* HfO2 (amorphous, bare surface), reaction [C6H5N]H* + Ru(EtCp)2 → [C6H5N]Ru(EtCp)* + EtCpH (Ru(EtCp)2 = bis(ethylcyclopentadienyl)ruthenium) at a full inhibitor layer of aniline (bound by aniline → C6H6N* + H*; 1.7 per nm²), A = 1.19 nm², P = 10 Pa: transition-state theory on HSE06-D3(BJ)//r2SCAN+rVV10 (remark: not checked against measurements; crowded by its periodic images; one patch of a glass that a learned potential made; with estimated vibrations) Arrhenius activation energy Ea with the adsorbed state as initial state, T = 250 °C 3.48 eV, log10 of the surface reaction rate constant relative to the adsorbed state, k in s⁻¹, T = 250 °C -19.7
* bare W(110), reaction Mo(cht)(CO)3 → Mo(cht)(CO)2* + CO* (Mo(cht)(CO)3 = tricarbonyl(cycloheptatriene)molybdenum) at a full inhibitor layer of butanal (bound by butanal → C4H7O* + ½ H2; 4.0 per nm²), less one molecule per cell,, 1.48 nm² cell, gas at 10 Pa: transition-state theory on r2SCAN+rVV10 (remark: not checked against measurements; a higher saddle may lie on the way; a spectator ligand has slipped on or left its metal; from a constrained structure, not a true saddle; the inhibitors move aside, over an unknown barrier; the product can fall back, so it assumes a further step that takes 1 s; with estimated vibrations) base-10 logarithm of the per-site net rate in s⁻¹ at 150 °C, assuming no competing reactions 0.7, base-10 logarithm of the per-site net rate in s⁻¹ at 250 °C, assuming no competing reactions 0.5, base-10 logarithm of the per-site net rate in s⁻¹ at 350 °C, assuming no competing reactions 0.3
* clean TiN(100), reaction ZrCp(NMe2)3 → C11H22N3Zr* + H* (by C-H scission, with the H going to the surface's N; ZrCp(NMe2)3 = (cyclopentadienyl)tris(dimethylamido)zirconium), A = 1.16 nm², P = 10 Pa: transition-state theory on r2SCAN+rVV10 (remark: this method missed its lab check on sticking probabilities; crowded by its periodic images; the product can fall back, so it assumes a further step that takes 1 s; with estimated vibrations) base-10 logarithm of the per-site net rate in s⁻¹ at 150 °C, assuming no competing reactions -10.7, base-10 logarithm of the per-site net rate in s⁻¹ at 250 °C, assuming no competing reactions -8.4, base-10 logarithm of the per-site net rate in s⁻¹ at 350 °C, assuming no competing reactions -7.5, base-10 logarithm of the per-site net rate in s⁻¹ at 450 °C, assuming no competing reactions -8.8
* OH-terminated amorphous SiO2 (4.1 OH nm⁻²), reaction O-H* + HfCp(NMe2)3 → O-Hf(C5H5)(NMe2)2* + HNMe2 (HfCp(NMe2)3 = (cyclopentadienyl)tris(dimethylamido)hafnium) at a full inhibitor layer of CF3COOH (bound by CF3COOH + OH* → C2O2F3* + H2O; 3.4 per nm²), less one molecule per cell,, A = 1.45 nm², P = 10 Pa: transition-state theory on optB88-vdW//r2SCAN+rVV10 (remark: not checked against measurements; one patch of a glass that a learned potential made; the slab has a lower form; with estimated vibrations) log10 of the surface reaction rate constant relative to the adsorbed state, k in s⁻¹, T = 250 °C 12.5, log10 of the reverse rate constant in s⁻¹ at 250 °C 12.0, log10 of the reactive sticking probability at 250 °C 0.0
* bare copper(111), reaction HfCl4 → HfCl3* + Cl* at a full inhibitor layer of thiophene (bound by thiophene → C4H3S* + ½ H2; 4.7 per nm²), less one molecule per cell,, 1.48 nm² supercell: optB88-vdW//r2SCAN+rVV10 (remark: not checked against measurements; an unconfirmed saddle; the inhibitors move aside, over an unknown barrier) TS energy relative to separated reactants -0.33 eV, Ea from the adsorbed state 0.10 eV, ΔETS, inhibited minus uninhibited surface, each at its best site 0.37 eV
* bare ruthenium(0001), reaction [C4H9S]* + SiH2(NEt2)2 → NEt2* + [C4H9S]SiH2(NEt2) (SiH2(NEt2)2 = bis(diethylamino)silane) at a full inhibitor layer of butanethiol (bound by BuSH → C4H9S* + ½ H2; 5.7 per nm²), 1.57 nm² supercell: rev-vdW-DF2//r2SCAN+rVV10 (remark: not checked against measurements; from a constrained structure, not a true saddle) TS energy relative to separated reactants 6.92 eV, Ea from the adsorbed state 7.45 eV
* bare iridium(111), tetrakis(dimethylamido)hafnium adsorbed, A = 1.02 nm², P = 10 Pa: transition-state theory on rev-vdW-DF2//r2SCAN+rVV10 (remark: this method missed its lab check on desorption) log10 θeq of the intact molecule at 250 °C, neglecting reactions 0.0
* Al2O3 (amorphous, bare surface), reaction HfCl4 → HfCl3* + Cl* at a full inhibitor layer of aniline (bound by aniline → C6H6N* + H*; 2.7 per nm²), A = 1.11 nm², P = 10 Pa: transition-state theory on r2SCAN+rVV10 (remark: not checked against measurements; one patch of a glass that a learned potential made; with estimated vibrations) log10 of the pre-exponential factor for the reaction from the adsorbed state in s⁻¹ at 250 °C 13.1, log10 of the surface reaction rate constant relative to the adsorbed state, k in s⁻¹, T = 250 °C -5.2
* bare Mo(110), (cyclopentadienyl)indium adsorbed on a full inhibitor layer of (dimethylamino)trimethylsilane (bound by SiMe3(NMe2) → SiC5H14N* + ½ H2; 2.0 per nm²), 1.54 nm² cell, gas at 10 Pa: transition-state theory on optB88-vdW//r2SCAN+rVV10 (remark: not checked against measurements; it binds more strongly between the inhibitors; rates may be too high at low temperature; with estimated vibrations) log10 θeq of the intact molecule at 250 °C, neglecting reactions -8.0
* clean distorted cubic-phase TaN(100), reaction HfCpCl3 → C5H4Cl3Hf* + H* (by C-H scission, on the surface's metal atoms; HfCpCl3 = trichloro(cyclopentadienyl)hafnium), A = 1.54 nm², P = 10 Pa: transition-state theory on r2SCAN+rVV10 (remark: this method missed its lab check on sticking probabilities; a structure isn't fully relaxed; the ideal slab's distortion is peculiar to this cell; with estimated vibrations) log10 of the reverse rate constant in s⁻¹ at 250 °C -3.2, log10 of the reactive sticking probability at 250 °C 0.0
* amorphous WO3 with 4.1 × 10¹⁴ OH/cm² (model of W native oxide), reaction O-H* + HfCl4 → O-HfCl3* + HCl at a full inhibitor layer of trimethoxy(propyl)silane (bound by Si(nPr)(OMe)3 + H* → SiC5H13O2* + CH4O; 2.0 per nm²), 1.46 nm² supercell: r2SCAN+rVV10 (remark: not checked against measurements; one patch of a glass that a learned potential made) ΔE_rxn (separated reactants → adsorbed products) -0.60 eV, reaction energy between isolated reactants and isolated products -0.32 eV
* Si-H/NH-terminated β-Si3N4(0001) (6.0 and 6.0 nm⁻², respectively), reaction Si-H* + MoF6 → Si-F* + MoHF5, 1.50 nm² supercell: HSE06-D3(BJ)//r2SCAN+rVV10 (remark: r2SCAN+rVV10 missed its lab check on barriers; includes a rearrangement of the surface; the adsorbed molecule has a nearly broken bond) Ea from the adsorbed state 3.03 eV